Ba3Ti3PO8 (Cm, monoclinic), closely spaced dopants by r²SCAN -> shortest distance between the two P atoms 2.283 Å
Sb12P2Se14Te7 (P1, triclinic), intermediate pair by r²SCAN+D3(BJ) -> shortest distance between the two P atoms 5.103 Å
La3Co3Ni3As5P (Cmme, orthorhombic), closely spaced dopants by r²SCAN -> shortest distance between the two P atoms 2.964 Å
Mg2Cd4Zn2PTe7 (Cm, monoclinic), two widely spaced dopants by r²SCAN -> shortest distance between the two P atoms 7.782 Å
Sc4Cu4PO7 (P-3m1, trigonal), two widely spaced dopants by r²SCAN -> shortest distance between the two P atoms 4.908 Å
Ti3Sn6S6P2Se10 (P1), close pair by rVV10 -> shortest distance between the two P atoms 3.875 Å
In3Si3PTe8 (P1), close pair by r²SCAN+D3(BJ) -> shortest distance between the two P atoms 3.815 Å
K4Sc2In2PO7 (P1, triclinic), intermediate pair by HSE06 -> shortest distance between the two P atoms 2.249 Å
SrMo6PS7 (P1, triclinic), closely spaced dopants by r²SCAN -> shortest distance between the two P atoms 2.811 Å